According to r2SCAN+rVV10, a surface W atom (bonded to 10 W, and to Al of the adsorbate; level with the adsorbate-free surface's top heavy atom; one of 2 alike) beside the adsorbed product of the step AlMe2(OiPr) → AlMe(OiPr)* + Me* on bare W(110) (coverage 0.88 per nm²) (remark: the product may have lower forms) has a minimum bond distance r_min(W–W) of 2.67 angstrom, an upper end of the W–W bond-length range of 3.25 angstrom and a bond length between surface W and adsorbate Al of 2.65 angstrom.